## 3C-SiC, substitutional B on the C site neighboring substitutional B on the C site, 3C polytype, charge -1, spin 1/2, about C2v symmetry, nucleus: Si with 3 C at 1.89 to 1.91 Å and 1 B at 1.96 Å, 1.96 Å from the atom with the most spin, mean of 2 alike
HSE06 results
remark: the isotropic part lacks core polarization
isotropic ²⁹Si hyperfine coupling a: -58.6 MHz
axial ²⁹Si hyperfine coupling b (A∥ = a + 2b): -12.2 MHz

## Si, Ga substitutional neighboring a Mn interstitial, charge 0, spin 2, about Cs symmetry, nucleus: Si with 4 Si at 2.33 to 2.36 Å, 4.82 Å from the atom with the most spin, mean of 2 alike
r²SCAN on HSE06 geometries results
remark: the isotropic part lacks core polarization
isotropic ²⁹Si hyperfine coupling a: -6.09 MHz
axial ²⁹Si hyperfine coupling b (A∥ = a + 2b): -1.02 MHz